crystal; space group; theory; remark; E_f [eV/atom]
VGaF3; Pm-3m; GGA-PBEsol; -; -1.99
cubic Ru7Ta; Fm-3m; MS2; doubtful: it includes the strain energy of another functional's geometry; -0.01